Simulation summary

Within LAK ΔSCF on r2SCAN geometries, an O atom (neighbours Zn at 1.90 Å (which has 4 O), In at 2.11 Å (4 O), In at 2.17 Å (6 O), In at 2.29 Å (5 O); 2.57 Å from the defect) at an O vacancy holding two H (charge 0; as two H on metals; the missing O was bonded to 2 In and 1 Ga; nearest metals Ga at 1.8 Å, In at 2.1 Å, In at 2.4 Å, Ga at 3.4 Å and Zn at 3.5 Å) in amorphous multicomponent oxide with In, Ga and Zn cations in a mole ratio of 3:1:2 (remark: not checked against measurements; a learned potential made the glass) is found to have a core-level O 1s binding-energy shift (relative to its element's mean in the defect-free film) of -0.23 eV.

Within PBEsol ΔSCF on r2SCAN+rVV10 geometries, a surface Al atom (bonded to 3 O, and to O of the adsorbate; 0.3 Å above the adsorbate-free surface's top heavy atom) beside intact adsorbed MoOCl4 on bare (0001) surface of α-Al₂O₃ (coverage 0.73 × 10¹⁴ cm⁻²) (remark: its lab check passed, but had no case like this; partly dissociated, with a bond stretched by over 18%; a bond of the surface opens) is found to have a core-level Al 2p3/2 binding-energy shift (relative to the substrate's own line) of 0.18 eV.